We ran r²SCAN ΔSCF on r²SCAN+rVV10 geometries on a Cl atom (in Cl2HSi; bonded to Si; one of 2 alike) of reacted SiHCl3 (split into Cl2HSi (on O) and Cl (on Mo)) on 0.5 ML O(3-fold hollow)/Mo(110)-(2×1) (surface coverage 0.89 nm⁻²) (remark: its lab check passed, but had no case like this; other products may be lower) and found that its Fermi-referenced Cl 2p3/2 XPS binding energy calibrated to a single measured peak is 200.25 eV. When oxygen at the coincidence-lattice interface between the (110) face of Mo and the (0001) face of Ti (area per solute 1.05 nm², surface cell ratio 15:14, relative rotation 0.4°, residual Ti strain 1.4% / -0.6%) is calculated with RPBE (remark: the same calculation in r2SCAN missed its lab check; an idealized interface, with no sites tried inside the Ti; the partner has distorted; a lower, rearranged form isn't counted; the host has moments that may be an artifact), the change in ideal work of separation per segregant atom, Rice-Wang thermodynamic model, segregant on the Ti fracture surface (negative if embrittling) is -1.50 eV. We ran r²SCAN+rVV10 on polar orthorhombic (Pca21) Hf0.5Zr0.5O2 with uncompensated vacancies on 1.56% of the O sites ((001) film at -2% biaxial strain, one quasi-random Hf16Zr16O63 cell, uniform polarization reversal with oxygen crossing the cation planes, through Pbcm) and found that its average displacement of the anions with respect to the cations is 0.683 Å and its path-averaged effective charge of an anion is -1.97 e. When a free-standing 0.44 nm thick (11-20) film of TaN (space group P6̄m2, No. 187) (3 ML thick) is calculated with RPBE on rescaled r²SCAN geometries, the g(EF), electronic density of states per atom at the Fermi level is 0.499 states/(eV atom). We ran rev-vdW-DF2 on CH₂C(C)C adsorbed on the Ru (0001) facet (remark: this method missed its lab check) and found that its energy of formation from CH₄(g) and H₂(g) is 4.73 eV. We ran optB88-vdW//rev-vdW-DF2 on bond scission in COH* yielding CO* + H* on hexagonal MoSi₂(101̄1) terminated by Si atoms (remark: the same calculation in rev-vdW-DF2 missed its lab check) and found that its activation energy from the adsorbed reactant is 0.78 eV. We ran r²SCAN+rVV10 on an adatom of Cl on free-standing pentagonal monolayer PdS₂ (remark: not checked against measurements) and found that its binding energy of the free neutral atom to the sheet (positive if bound) is 1.45 eV. When (Y + Cl)-doped rutile TiO₂ (8-f.u. cell, 1 Ti replaced with Y, 1 O replaced with Cl) (stress-free monoclinic cell (Cm), most stable ordering examined, axes of the rutile prototype with a ≤ b, constant-strain values for one domain at 0 K) is calculated with r²SCAN+rVV10 with PBEsol's Born charges and ε∞ (remark: this method missed its lab check; a very soft mode makes the permittivity uncertain along one axis; the cell is polar, so this may be a frozen ferroelectric's response; its symmetry isn't settled; undoped rutile TiO2 comes out much too soft), the smallest principal value of the zero-frequency dielectric tensor is 18.8, the intermediate principal value of the static permittivity tensor is 42.4 and the maximum principal static relative permittivity is 169. When the gas-phase reaction B(GeH3)Cl2 → BCl2 + GeH3 is calculated with CCSD(T)//PBE0-D3(BJ) (remark: not checked against measurements), the bond dissociation enthalpy, ΔH_298 is 338.8 kJ/mol. When the 12 O atoms (those within 4 Å of the defect) at an O vacancy holding one H (charge +1; as H on metal; the missing O was bonded to 1 In, 1 Ga and 2 Zn; nearest metals Ga at 1.8 Å, Zn at 2.0 Å, Zn at 2.4 Å, In at 2.6 Å and Zn at 3.5 Å) in amorphous mixed oxide of indium, gallium and zinc in the atomic proportions 2:1:3 is calculated with r2SCAN (remark: not checked against measurements; a learned potential made the glass; without the cell's charged background, about 0.2 eV higher per unit of positive charge), the average initial-state O 1s core-level binding energy shift relative to the same atoms in the defect-free structure is 0.14 eV. We ran HSE06 on NH₃_S defect in free-standing single-layer 2H-MoS₂ (remark: the same atoms are lower as another defect; may be a broken-symmetry spin state; such sites, shapes and spins missed their lab check) and found that its total spin moment, charge state 0 is 0.0 Bohr magnetons. When a C atom (in C2H6ClSi; bonded to 3 H and Si; one of 2 alike) of reacted SiMe3Cl (split into C2H6ClSi (on Ga and N) and CH3 (on Ga)) on clean (101̄0)-oriented GaN surface (surface coverage 1.01 nm⁻²) is calculated with r²SCAN+rVV10 (remark: other products may be lower), the carbon–hydrogen bond length is 1.09 Å, the carbon–silicon bond length is 1.86 Å and the height above the topmost non-hydrogen atom of the adsorbate-free surface is 2.8 Å. We ran transition-state theory on rev-vdW-DF2//r²SCAN+rVV10 on the etch step (*N)2(*NH)SiF + HF(g) → (*N)2SiF2···*NH2 (HF adding across the Si-N back bond (to *NH); biaxially strained by -4%) on β-phase Si₃N₄ (0001) surface functionalized with NH₂ at 6.0 groups/nm² and NH at 6.0 groups/nm² (1.38 nm² supercell) (remark: r2SCAN+rVV10 missed its lab check on barriers; a lower path may exist) and found that its log10(r/s⁻¹) for barrier crossing per vacant site from the gas at 1 Torr and 25 °C is -13.1, its log10(r/s⁻¹) for barrier crossing per vacant site from the gas at 1 Torr and 250 °C is -6.5, its log10(r/s⁻¹) for barrier crossing per vacant site from the gas at 1 Torr and 600 °C is -3.0, its common logarithm of the rate coefficient in s⁻¹ for crossing the barrier from the adsorbed state at 25 °C is -10.6, its common logarithm of the rate coefficient in s⁻¹ for crossing the barrier from the adsorbed state at 250 °C is -1.0 and its common logarithm of the rate coefficient in s⁻¹ for crossing the barrier from the adsorbed state at 600 °C is 4.0. We ran harmonic transition-state theory on RPBE//rev-vdW-DF2 on the surface reaction W(OH)* + H* → W* + H₂O* on the Si-terminated tetragonal WSi₂(112) surface (remark: the saddle is only one stage's, and another may be higher; DFT didn't follow the whole path) and found that its 200 °C forward rate constant per site at unit coverages, log10(k/s⁻¹) is -14.3, its 300 °C forward rate constant per site at unit coverages, log10(k/s⁻¹) is -9.6, its 400 °C forward rate constant per site at unit coverages, log10(k/s⁻¹) is -6.3 and its log10 of the reverse rate constant in s⁻¹ at 300 °C, per site at unit coverages is 10.3. We ran LDA on monoclinic (P21/c) ZrO2 with La on 6.25% of the cation sites and V on 6.25% of the cation sites (stress-free, one quasi-random Zr28La2V2O64 cell) (remark: not checked against measurements) and found that its shortest lattice parameter of the pseudocubic cell is 5.101 Å, its intermediate axis length of the pseudocubic unit cell is 5.174 Å and its longest edge of the pseudocubic cell is 5.311 Å. We ran LDA on Zn₀.₆₇Mg₀.₃₃O (wurtzite), Al content 12.5% of cation sites, compensating cation vacancies 6.25% of cation sites (no applied stress, one SQS realization with cell contents Zn₂₃Mg₁₆Al₆O₄₈) (remark: not checked against measurements) and found that its c-axis longitudinal acoustic velocity with piezoelectric stiffening is 6.63 km/s. When C on Al's site in alpha-Al2O3 (space group R-3c) (charge +3, spin 1, about C1 symmetry, nucleus: Al with 6 O at 1.83 to 1.99 Å, 1.85 Å from the atom with the most spin) is calculated with PBEsol on HSE06 geometries (remark: the sign means little, as η is near 1), the ²⁷Al quadrupolar coupling constant is -3.22 MHz. We ran r²SCAN+rVV10//rev-vdW-DF2 on Al(CH₃)F₂* → Al(CH₃)F* + F* on Al/Ir-terminated IrAl(110) (remark: this method puts whole depositions too far uphill) and found that its reaction energy with each species adsorbed separately is 0.79 eV. We ran r2SCAN on an O atom (bonded to 3 In; 3.22 Å from the defect) at interstitial H (charge -1; as H on metal; nearest metals In at 1.9 Å, In at 2.0 Å, In at 3.2 Å, In at 3.4 Å and In at 3.5 Å) in non-crystalline In-Ga oxide of metal composition In:Ga = 3:1 (remark: not checked against measurements; a learned potential made the glass; usually not the lowest form at this charge; without the cell's charged background, about 0.2 eV higher per unit of positive charge; with the core hole its sign may differ) and found that its initial-state O 1s core-level shift (CLS) from the mean O binding energy in the defect-free film is -0.38 eV and its initial-state contribution to the O 1s binding energy shift, referenced to the same atom with no defect present is -0.10 eV. We ran BEEF-vdW on rev-vdW-DF2 geometries on an ordered monolayer of the carboxylic acid C5H10O2 (R-COOH → RCOO* + ½ H2, R = butyl) on pristine Cu(100) (molecules packed at 3.94 per nm², 1 to a cell) (remark: not checked against measurements) and found that its average reaction energy per adsorbate (uncoated surface and gas as reference, negative = favourable) is -0.76 eV and its work function of the bare surface is 4.73 eV. When a Zn atom (bonded to 5 O; 2.85 Å from the defect) at interstitial H (charge -1; as H on metal; nearest metals Zn at 1.8 Å, In at 1.8 Å, Ga at 2.6 Å, Zn at 2.9 Å and Zn at 3.0 Å) in amorphous mixed oxide of indium, gallium and zinc in the atomic proportions 1:3:2 is calculated with LAK on r²SCAN geometries (remark: such values missed their lab check; a learned potential made the glass; usually not the lowest form at this charge), the ⁶⁷Zn quadrupole coupling C_Q (eQV_zz/h) is -21.2 MHz. When the reaction CH2CH* → CH2* + CH* on Co/Si-terminated CoSi(100) is calculated with RPBE//rev-vdW-DF2, the activation energy from the adsorbed reactant is 1.65 eV. We ran scalar-relativistic r²SCAN on a neutral V atom interacting with a neutral Zr atom in vacuum (state: lowest found, energy reference: free atoms) (remark: not checked against measurements; r2SCAN's free V atom has a configuration that isn't the lowest in CCSD(T); r2SCAN's free Zr atom has a configuration that isn't the lowest in CCSD(T)) and found that its pair interaction energy at an interatomic distance of 0.9 Å is 178.1 eV, its pair interaction energy at an interatomic distance of 1 Å is 108.0 eV, its pair interaction energy at an interatomic distance of 1.1 Å is 64.78 eV, its pair interaction energy at an interatomic distance of 1.2 Å is 38.39 eV, its pair interaction energy at an interatomic distance of 1.3 Å is 21.92 eV and its pair interaction energy at an interatomic distance of 1.4 Å is 11.67 eV. When silver at the coincidence-lattice interface between the (111) face of Cu and the (0001) face of Ru (area per solute 0.72 nm², surface cell ratio 13:12, relative rotation 16.1°, residual Ru strain -2.7% / -2.7%) is calculated with r2SCAN (remark: not checked against measurements; an idealized interface, with no sites tried inside the Ru; the conductor would break within itself first), the solute segregation energy to the free Cu fracture surface relative to a substitutional site in bulk Cu (negative if bound) is -0.58 eV. We ran PBE0-D3(BJ) on the gas-phase reaction CdEt2 → CdHEt + C2H4 and found that its absolute value of the TS imaginary frequency is 935 cm^-1, its length of the C-H bond being cleaved at the first-order saddle point is 1.652 Å, its length of the Cd-C bond being cleaved at the first-order saddle point is 2.340 Å and its Cd-H distance of the forming bond at the TS is 1.861 Å. We ran r²SCAN + transition-state theory with r²SCAN vibrations on a native Si interstitial in Zr₂Si (space group I4/mcm, No. 140) (remark: this method missed its lab check on diffusion in compounds; a lower path may exist) and found that its log10 of the defect diffusivity in the basal plane in cm²/s at 300 °C is -14.1. When a free-standing (111) slab of monoclinic (P21/c) Hf₀.₅Zr₀.₅O₂ with 5 cation layers (alternating Hf/Zr layers, coverage of 4 HF per 49 Å² surface cell on each side) is calculated with r²SCAN+rVV10 (remark: not checked against measurements; sensitive to the arrangement of H), the out-of-plane distance between metal-ion layers 1 and 2, numbered from the termination with the higher vacuum level is 2.829 Å, the out-of-plane distance between metal-ion layers 2 and 3, numbered from the termination with the higher vacuum level is 2.833 Å, the out-of-plane distance between metal-ion layers 3 and 4, numbered from the termination with the higher vacuum level is 2.832 Å and the out-of-plane distance between metal-ion layers 4 and 5, numbered from the termination with the higher vacuum level is 2.833 Å. When a C atom (in CH2O2; bonded to H and 2 O, and to Si of the surface) of reacted HCOOH (inserted into a surface Si-Si bond) on Si(100)-(2×1), with one Cl on each dimer atom (coverage 0.85 per nm²) is calculated with HSE06 ΔSCF on r²SCAN+rVV10 geometries (remark: not checked against measurements; other products may be lower), the C 1s core-electron binding energy shift (ΔCEBE) from C attached to H and 2 O in gaseous HCOOH is -3.32 eV. When the [AlF(OH)(H₂O)₄]⁺ cation in water (singlet with an octahedral ligand arrangement) is calculated with ωB97M-V/SMD//B3LYP-D4 with no outer waters, the WBI of the Al-F bond is 0.48, the Al-OH bond order (Wiberg) is 0.57, the Al–Ow Wiberg bond index (min) is 0.32 and the maximum Al–OH₂ Wiberg bond index is 0.33. When bis(cyclopentadienyl)dimethylhafnium adsorbed on a full inhibitor layer of butanethiol (bound by BuSH + OH* → C4H9S* + H2O; 3.3 per nm²) on amorphous HfO₂ film surface with an areal OH density of 6.7/nm² (1.19 nm² surface unit cell) is calculated with transition-state theory on optB88-vdW//r²SCAN+rVV10 (remark: not checked against measurements; one patch of a glass that a learned potential made; with estimated vibrations), the Arrhenius Ea for molecular desorption at 250 °C is 0.81 eV, the log10(k_des/s⁻¹) for molecular desorption at 150 °C is 8.1, the log10(k_des/s⁻¹) for molecular desorption at 250 °C is 9.9 and the log10(k_des/s⁻¹) for molecular desorption at 350 °C is 11.2. When the reaction Si-Si + H2O → Si-OH + H-Si of one molecule with one Si-Si bond in Si₄₄O₆₆ model of amorphous SiOₓ with x = 1.5 (at one 2.42 Å bond picked for a low transition state and for a low product, with the attacked Si bonded to 2 O and 2 Si, and the leaving Si to 2 O and 2 Si at angles of 102°, 111° and 117° to the bond) is calculated with rev-vdW-DF2 on r²SCAN+rVV10 geometries (remark: barely checked against measurements; the glass is a bond-switching model; probably about 0.2 eV too low, to judge by coupled cluster on molecules), the ETS (vs. free gas + empty glass) is 1.02 eV and the transition-state energy above the molecule's lowest state beside the bond is 1.26 eV. When Zn on Ga's site in zinc-blende GaSb (space group F-43m) (charge -1, no free-carrier scattering, 1e20 defects/cm³) is calculated with r²SCAN + T-matrix and Boltzmann transport (remark: this method missed its lab check on dopants that give free carriers; the defect's scattering is probably a little low), the decrease in the lattice contribution to the thermal conductivity at 300 K is 8.8 % and the increase in inverse thermal conductivity at 300 K is 2.7 m K/kW.